| compound | space group | theory | result |
|---|---|---|---|
| NaHg2TaBr6 | Fm-3m | r²SCAN+rVV10 | ΔH_f -0.88 eV per atom |
| LiFe(SeO3)2 | I-42d | r²SCAN+U | ρ 3.68 g/cm3; energy above the lowest-energy combination of other phases -25 meV per atom |